First-principles data

compound, symmetry, method, result
La3Pt4P4, Immm, r2SCAN meta-GGA, σ_abs/V for a small spherical nanoparticle in water at λ = 400–700 nm 14 μm²/μm³; σ_abs/V for a small spherical nanoparticle in water at λ = 700–1350 nm 6.9 μm²/μm³
SrRhIrGe2, I-4m2, r2SCAN meta-GGA, Fermi-level DOS including spin-orbit effects 0.24 per eV per atom
tetragonal RuCoCaAs2, #119, r2SCAN meta-GGA, "unscreened Drude plasma energy 3.76 eV; minimum principal-axis bare plasma energy ħω_p,min 3.69 eV; lowest-energy plasmon 18.96 eV; plasmonic quality factor −ε1/ε2 at 633 nm 0.02; solar absorptance αs (opaque) 48 %; T_vis of a 10 nm film 28 %"
triclinic C12H14HgN6S2, #2, r2SCAN+rVV10, V/N 10.7 A^3/atom
NbCoGa, P-62m, r2SCAN meta-GGA, logarithmic derivative of the magnetic moment with respect to volume 1.17; B 191 GPa
monoclinic RhWV4, #12, r2SCAN meta-GGA, Fermi-level DOS including spin-orbit effects 0.57 per eV per atom; binding energy per atom relative to free atoms (SOC included) 5.48 eV per atom
Na3Sc2PuS6, C2/m, r2SCAN meta-GGA, nearest-neighbour Sc–S distance 2.62 angstrom; nearest-neighbour Pu–S distance 2.76 angstrom; nearest-neighbour Na–S distance 2.80 angstrom
orthorhombic Ga3RhLa2, #69, r2SCAN meta-GGA, real part ε1 of the complex permittivity for 633 nm light -2.0; imaginary relative permittivity (2nk) at 633 nm 10
tetragonal Cu4Pd, #87, r2SCAN meta-GGA, Cu–Cu nearest-neighbor distance 2.52 angstrom; nearest-neighbour Pd–Cu distance 2.59 angstrom
orthorhombic ordered Sc7Hf0.5Zr0.5, #38, r2SCAN meta-GGA, V/N 24.6 A^3/atom
LaRu2As2, P4/nmm, r2SCAN meta-GGA, B0 153 GPa
rhombohedral IrRuF6, #148, r2SCAN meta-GGA, enthalpy of formation -1.70 eV per atom
monoclinic InSrNaAs2, #12, r2SCAN+rVV10 shifted to the HSE06 gap, refractive index extrapolated to infinite wavelength 2.97; high-frequency dielectric constant 8.83; refractive index n (λ = 589 nm) 3.28; double refraction at long wavelengths 0.238; birefringence Δn at 589 nm 0.065; absorption threshold for vertical transitions at α = 1 μm⁻¹ 1.04 eV
monoclinic PdBaCl6, #15, r2SCAN+rVV10 shifted to the HSE06 gap, "n (E ∥ c, λ = 589 nm) 2.34; n(589 nm) for E ⊥ bc 2.48; refractive index nb at 589 nm 2.57"
rhombohedral AuK3Se2, #167, r2SCAN+rVV10, energy offset between the first and second valence bands 0.00 eV
tetragonal ULiN2, #141, r2SCAN meta-GGA, average Bader volume of Li 3.6 Å³; average Bader volume of U 16.5 Å³; average Bader volume of N 16.7 Å³